First-principles data

Formula; Method; Closest Cu separation at the energetically most favourable adsorption site [angstrom]; Adsorption height at the most stable site, measured from the clean surface's topmost atom [angstrom]; Bader charge q in the most favorable site [e]; abs(m_s) of the adatom from Hirshfeld partitioning, lowest-energy adsorption site [Bohr magnetons]
a single B adatom on Cu(100); r2SCAN+rVV10; 1.94; 0.52; -0.22; 0.00